First-principles data

With r²SCAN on r²SCAN+rVV10 geometries, we obtain for a surface Ni atom (bonded to H and 5 Si, and to Si of the adsorbate; 0.2 Å above the adsorbate-free surface's top heavy atom) beside intact adsorbed SiH3 on clean NiSi(010) (Pnma setting, b the shortest axis) (surface concentration Γ = 0.89 nm⁻²) (remark: the thin slab distorts; the surface is metastable, as it has a lower form; at best metastable, as a reacted form is lower) a Ni Bader charge (ground state) of -0.20 e and a Bader atomic charge q(Ni) in the core-hole final state, hole charge counted of 0.12 e.

Calculations on titanium interstitial migration in zinc-blende GaAs (path: the lowest for long-range travel, charge +2) with r2SCAN (remark: this method missed its lab check) yield a migration barrier at a hydrostatic volumetric strain of -1.5% of 1.396 eV, a migration barrier at a hydrostatic volumetric strain of +1.5% of 1.253 eV, a minimum hopping barrier among orientations at ε_biaxial = -2% in the (001) plane of 1.426 eV, a minimum hopping barrier among orientations at ε_biaxial = +2% in the (001) plane of 1.187 eV, a lowest migration barrier over all orientations with uniaxial stress along [110] giving -1% strain of 1.339 eV and a lowest migration barrier over all orientations with uniaxial stress along [110] giving +1% strain of 1.283 eV.

Calculations on the isolated neutral Rb–Tl diatomic system (in the lowest electronic state located) with scalar-relativistic r²SCAN yield an E_HOMO at R = 2.4 Å of -2.57 eV, an E_HOMO at R = 2.6 Å of -2.48 eV, an E_HOMO at R = 2.8 Å of -2.40 eV and an E_HOMO at R = 3 Å of -2.71 eV.

With rev-vdW-DF2, we obtain for the reaction Mo((CH3)3CN)2(N(CH3)2)(NH2)* + H* → Mo((CH3)3CN)2(NH2)* + HN(CH3)2* on Mo/N-terminated β-Mo2N(001) (remark: this method puts whole depositions too far uphill; the program warned about an electronic state) a reaction energy E_rxn, non-interacting separate adsorbates of 0.72 eV.

Calculations on the gas-phase ion-pair formation e⁻ + ZrCl3(acac) → ZrCl3⁺ + acac⁻ + e⁻ (acac: acetylacetonato) with r²SCAN-D4//ωB97X-D3(BJ) (remark: not checked against measurements) yield a thermodynamic threshold (T = 0 K) of 10.17 eV.

With r²SCAN+rVV10, we obtain for interstitial Ni in 2H-WSe2 (P63/mmc) a Bader charge on Ni for defect charge state q = +1 of 0.32 e and a Bader charge on Ni for defect charge state q = 0 of 0.21 e.

With ωB97M-V//PBE0-D3(BJ), we obtain for the gas-phase reaction PH2Et → PH3 + C2H4 (remark: not checked against measurements) an enthalpy of activation at 298 K (one step) of 301.8 kJ mol⁻¹, a G_TS − G_reactants at 298 K and 1 bar, single step of 301 kJ mol⁻¹, a G_TS − G_reactants at 500 K and 1 bar, single step of 300 kJ mol⁻¹ and a G_TS − G_reactants at 700 K and 1 bar, single step of 299 kJ mol⁻¹.

With LAK + Boltzmann transport with a constant relaxation time, we obtain for hexagonal InPdLu (P-62m) (geometry optimized at the r²SCAN level) (remark: the same calculation in r2SCAN missed its lab check on Hall coefficients for a constant mean free path; the mean Hall coefficient's sign depends on the scattering that is assumed; so anisotropic that a polycrystal's value can lie far from the mean) a 295 K ordinary Hall coeff. (low field, B along a, − for electrons, + for holes) of 1.18 ×10⁻¹⁰ m³/C, an ordinary part of the weak-field Hall coefficient at 295 K for H//c (R_H < 0 if electron-like) of 5.82 ×10⁻¹⁰ m³/C and an orientation-averaged normal Hall coefficient at 295 K (low field, negative for n-type conduction) of 2.73 ×10⁻¹⁰ m³/C.

Calculations on a free-standing brookite TiO2(100) slab with 6 cation layers (top and bottom surfaces each with 3 H2O added per 28 Å², Miller indices of the 9.2 × 5.4 × 5.1 Å cell) with r²SCAN on r²SCAN+rVV10 geometries (remark: not checked against measurements; some molecules are loosely bound and turn easily; sensitive to the arrangement of H) yield a vacuum-level difference ΔE_vac between the two sides (absolute value) of 0.02 eV.

Calculations on the gas-phase protolysis MoO2I2 + HCl → MoO2ClI + HI with ωB97M-V//ωB97X-D3(BJ) (remark: this method missed its lab check on transition metals' reaction enthalpies) yield a reaction enthalpy ΔH_r (298 K) of -2.0 kJ mol⁻¹, a Gibbs free energy change for the reaction at 100 °C and 1 bar of -5.3 kJ mol⁻¹, a Gibbs free energy change for the reaction at 200 °C and 1 bar of -6.3 kJ mol⁻¹, a Gibbs free energy change for the reaction at 300 °C and 1 bar of -7.4 kJ mol⁻¹ and a Gibbs free energy change for the reaction at 400 °C and 1 bar of -8.5 kJ mol⁻¹.

With r²SCAN-D4//ωB97X-D3(BJ), we obtain for the electron-induced heterolytic cleavage BOBr → BO⁻ + Br⁺ in the gas phase (remark: not checked against measurements) a thermodynamic threshold (T = 0 K) of 13.84 eV.

With ωB97M-V//ωB97X-D3(BJ), we obtain for the gas-phase dissociation SiF4(NMe3)⁺ (in loosely held pieces) → SiF4 + NMe3⁺ (remark: not checked against measurements) a dissociation energy at 0 K of 0.15 eV.